Simulation summary

crystal, symmetry, method, result
Au₇Ca₃Ga₄, C2/m, r2SCAN, Ca 3d partial density of states at the Fermi level per eV per Ca atom 0.33; Au 5d partial density of states at the Fermi level per eV per Au atom 0.085; Ga 4s partial density of states at the Fermi level per eV per Ga atom 0.061; Ga 4p partial density of states at the Fermi level per eV per Ga atom 0.54
MgNi₁₄Y₃, R3m, r2SCAN, shear elastic modulus 68.6 GPa; tensile modulus 179 GPa; negative ratio of transverse to axial strain 0.30; density ρ 7.63 g/cm³; bulk modulus B 152 GPa; Ranganathan–Ostoja-Starzewski anisotropy index 0.17